Calculated properties

Crystal	Space group	Case	Functional	Result
(11-20) TiTaZnC surface	R3m, #160	7.7 Å film	DFT (r2SCAN)	mean distance to the nearest neighbour 2.174 Å; distance between the film's outermost nuclei 6.124 Å; shortest distance between two atoms 2.018 Å
Sc2ZrNiAu2Al3	-	(010) film, about 12 Å thick ({10-10} on the underlying hexagonal axes), with Hg for the outermost Au	DFT-PBEsol	mean distance to the nearest neighbour 2.629 Å; height between the outermost atoms 10.98 Å; distance from a replaced site to the nearest atom of the rest of the film 2.837 Å
Pt2Ni8Ga	C2/m	(001) surface, 10.9 Å film	DFT (r2SCAN)	mean distance to the nearest neighbour 2.454 Å; distance between the film's outermost nuclei 10.03 Å; shortest distance between two atoms 2.393 Å
(11-20) NaBeP surface	P63/mmc, #194	5.5 Å film	hybrid DFT (HSE06)	mean distance to the nearest neighbour 2.264 Å; distance between the film's outermost nuclei 4.060 Å; shortest distance between two atoms 1.954 Å
(010) MgY3Ir3Zn2 surface	Amm2, #38	18.3 Å film	DFT (r2SCAN)	mean distance to the nearest neighbour 2.710 Å; distance between the film's outermost nuclei 17.15 Å; shortest distance between two atoms 2.558 Å
(10-10) ZrNi3Ge2 surface	P63/mmc, #194	10.3 Å film	DFT (r2SCAN)	mean distance to the nearest neighbour 2.416 Å; distance between the film's outermost nuclei 9.188 Å; shortest distance between two atoms 2.285 Å
Ag2MnCr2S6	C2/m	(010) surface, 10.2 Å film	DFT (r2SCAN)	mean distance to the nearest neighbour 2.334 Å; distance between the film's outermost nuclei 8.713 Å; shortest distance between two atoms 2.256 Å
Pt3Si	C2/m	(010) surface, 7.8 Å film	DFT (r2SCAN)	mean distance to the nearest neighbour 2.347 Å; distance between the film's outermost nuclei 7.176 Å; shortest distance between two atoms 2.290 Å
HfZrV2S8	C2/m, #12	sheet, 1 layer	r2SCAN+D3(BJ)	mean distance to the nearest neighbour 2.428 Å; height between the outermost atoms 2.935 Å; lattice constant a 6.963 Å; lattice constant b 12.03 Å
YSc2N3	P4/nmm	(100) surface, 9.8 Å film	hybrid DFT (HSE06)	mean distance to the nearest neighbour 2.164 Å; distance between the film's outermost nuclei 8.338 Å; shortest distance between two atoms 2.052 Å
(010) Cs4RuO4 surface	C2/m, #12	13.2 Å film	hybrid DFT (HSE06)	mean distance to the nearest neighbour 2.296 Å; distance between the film's outermost nuclei 12.29 Å; shortest distance between two atoms 1.802 Å
Mg2Si3O8	C2/m	(110) surface, 9.4 Å film	hybrid DFT (HSE06)	mean distance to the nearest neighbour 1.730 Å; distance between the film's outermost nuclei 9.047 Å; shortest distance between two atoms 1.563 Å
(100) BaCaSi surface	Pnma, #62	4.2 Å film	DFT (r2SCAN)	mean distance to the nearest neighbour 3.175 Å; distance between the film's outermost nuclei 3.052 Å; shortest distance between two atoms 3.060 Å
Pu2Rh2In	P4/mbm	(100) surface, 3.7 Å film	DFT-PBEsol	mean distance to the nearest neighbour 2.623 Å; distance between the film's outermost nuclei 2.631 Å; shortest distance between two atoms 2.581 Å
(100) ordered CdS0.5Se0.5 surface	Pmmn, #59	9.7 Å film	DFT (r2SCAN)	mean distance to the nearest neighbour 2.648 Å; distance between the film's outermost nuclei 8.036 Å; shortest distance between two atoms 2.575 Å
(010) SrSb2 surface	P21/m, #11	13.0 Å film	DFT-PBEsol	mean distance to the nearest neighbour 3.008 Å; distance between the film's outermost nuclei 11.19 Å; shortest distance between two atoms 2.817 Å
(110) ZrTi3V2C6 surface	C2/m, #12	8.7 Å film	DFT (r2SCAN)	mean distance to the nearest neighbour 2.024 Å; distance between the film's outermost nuclei 7.802 Å; shortest distance between two atoms 1.860 Å
(10-10) CuIn6Sb2 surface	P-62m, #189	20.4 Å film	DFT (r2SCAN)	mean distance to the nearest neighbour 2.887 Å; distance between the film's outermost nuclei 18.25 Å; shortest distance between two atoms 2.773 Å
ZrIr2	I41/amd	(001) surface, 6.2 Å film	DFT (r2SCAN)	mean distance to the nearest neighbour 2.749 Å; distance between the film's outermost nuclei 3.927 Å; shortest distance between two atoms 2.730 Å
(010) tin(II) oxide surface	P212121, #19	5.4 Å film	hybrid DFT (HSE06)	mean distance to the nearest neighbour 2.036 Å; distance between the film's outermost nuclei 4.084 Å; shortest distance between two atoms 1.947 Å
Sc6RuGa2	P-62m	(10-10) surface, 6.6 Å film	DFT (r2SCAN)	mean distance to the nearest neighbour 2.730 Å; distance between the film's outermost nuclei 5.060 Å; shortest distance between two atoms 2.649 Å
FeIrGa	P-62m	(10-10) surface, 4.1 Å film	DFT-PBEsol	mean distance to the nearest neighbour 2.512 Å; distance between the film's outermost nuclei 2.770 Å; shortest distance between two atoms 2.499 Å
(11-20) KPrTe2 surface	R-3m, #166	4.6 Å film	DFT-PBEsol	mean distance to the nearest neighbour 3.111 Å; distance between the film's outermost nuclei 2.526 Å; shortest distance between two atoms 2.992 Å
(101) Sc3Ir2Ni surface	P4/mmm, #123	9.0 Å film	DFT (r2SCAN)	mean distance to the nearest neighbour 2.625 Å; distance between the film's outermost nuclei 7.785 Å; shortest distance between two atoms 2.517 Å